First-principles data

With rev-vdW-DF2, we obtain for BH3 on Cl-precovered Ir(111) (7.8 Cl/nm²) (cell cross-section 1.03 nm^2) (remark: the layer rearranges into a higher form than its reference, and a lower one may exist; the search may have missed a lower arrangement of the layer) a q_Bader(ads) of 0.23 e, a Δφ on adsorption of -0.05 eV and a highest harmonic wavenumber of the adsorbate of 2540 cm-1.

Calculations on AlH(CH3) adsorbed on the PF3-precovered Al-terminated RuAl(100) surface (1.9 PF3/nm²) (cell cross-section 1.07 nm^2) with rev-vdW-DF2 yield a q_Bader(ads) of 0.37 e, a Δφ on adsorption of -0.15 eV and a highest harmonic wavenumber of the adsorbate of 3028 cm-1.

With rev-vdW-DF2, we obtain for SiFI2/CoSi2(110) with mixed Co/Si termination a q_Bader(ads) of -0.08 e, a change in work function due to adsorption of one adsorbate per 1.21 nm² of 0.08 eV and a highest harmonic wavenumber of the adsorbate of 824 cm-1.

With rev-vdW-DF2, we obtain for adsorbed HCOO on Me-amd-precovered (2.4 nm⁻²) Ru(10-15) (1.69 nm² cell, Me-amd: N,N'-dimethylacetamidinate) a q_Bader(ads) of -0.66 e, a Δφ on adsorption of 0.03 eV and a highest harmonic wavenumber of the adsorbate of 2881 cm-1.

Calculations on MoO2Cl2* on CO-precovered Mo(110), 7.1 CO nm⁻² (cell cross-section 1.12 nm^2) with rev-vdW-DF2 (remark: it may split as it lands) yield a q_Bader(ads) of -2.04 e, a Δφ on adsorption of -0.29 eV and a highest harmonic wavenumber of the adsorbate of 529 cm-1.

With rev-vdW-DF2, we obtain for NH2NH on acac-precovered Rh(211) (1.7 acac/nm²) (1.78 nm² cell, acac: acetylacetonate) a q_Bader(ads) of -0.13 e, a Δφ on adsorption of -0.27 eV and a highest harmonic wavenumber of the adsorbate of 3349 cm-1.

Calculations on SiMe3(NMe2) adsorbed on bare Si(111), with adatoms and rest atoms (2×2) (coverage 0.65 per nm², intact) with r2SCAN+rVV10 yield a total Bader charge summed over the adsorbate atoms, net of nuclear charge of -0.01 e and a shift in the local vacuum level above the surface upon adsorption of -1.46 eV.

Calculations on AlCl2 adsorbed on Al-terminated NiAl(100) with rev-vdW-DF2 yield a q_Bader(ads) of -0.85 e, a change in work function due to adsorption of one adsorbate per 1.0 nm² of 0.76 eV and a highest harmonic wavenumber of the adsorbate of 511 cm-1.

With rev-vdW-DF2, we obtain for SiH4 adsorbed on the Co/Si-terminated (100) surface of CoSi at an acetylacetonate precoverage of 2.6 nm⁻² (1.56 nm² cell, acac: acetylacetonate) a q_Bader(ads) of -0.04 e, a Δφ on adsorption of 0.06 eV and a highest harmonic wavenumber of the adsorbate of 2116 cm-1.

Calculations on O2 adsorbed on α-cristobalite SiO2(101) with 4.9 Cl per nm² (coverage 0.61 per nm², intact) with r2SCAN+rVV10 yield a total Bader charge summed over the adsorbate atoms, net of nuclear charge of -0.01 e, a shift in the local vacuum level above the surface upon adsorption of -0.01 eV and an absolute value of the Hirshfeld magnetic moment on the adsorbate of 1.97 μ_B.

With rev-vdW-DF2, we obtain for SiH2CH3 adsorbed on the CH2CHCH2-precovered Si-terminated NiSi2(111) surface (5.2 CH2CHCH2/nm²) (cell cross-section 1.15 nm^2) (remark: the surface itself rearranges; the layer has a lower arrangement that the search missed; the search may have missed a lower arrangement of the layer) a q_Bader(ads) of 0.04 e, a Δφ on adsorption of -0.05 eV and a highest harmonic wavenumber of the adsorbate of 3065 cm-1.

With r2SCAN+rVV10, we obtain for HNMe2 adsorbed on hydroxylated α-Al2O3(1-102), with 4.1 terminal OH and 4.1 bridging OH per nm² (associative (non-dissociative) adsorption at 0.82 nm⁻²) a total Bader charge summed over the adsorbate atoms, net of nuclear charge of -0.01 e and a shift in the local vacuum level above the surface upon adsorption of -0.40 eV.